First-principles data

[LDA] Mg5Bi, (10-10) film, about 8 Å thick ({11-20} on the underlying hexagonal axes): work function = 3.58 eV
[r2SCAN] Zr4ZnIn (C2/m): shortest distance between two atoms = 2.941 Å
[LMBJ] beta-silicon carbide: computed widest gap near the Fermi level = 2.319 eV, computed gap between filled and empty levels = 2.319 eV; vs measured: band gap 2.2 eV (3C, 298 K)
[r2SCAN+D3(BJ)] HfZrTi2Se8 (C2/m), sheet, 1 layer: ionization energy = 5.60 eV